Calculated properties

r²SCAN+U+rVV10 run on TlCrBrCl2 (P4/mmm) finished: ε2^inter(0.5 eV) = 4.9, ε2^inter(0.75 eV) = 4.1, ε2^inter(1 eV) = 5.6, ε2^inter(1.25 eV) = 1.8, ε2^inter(1.5 eV) = 0.51, ε2^inter(2 eV) = 0.13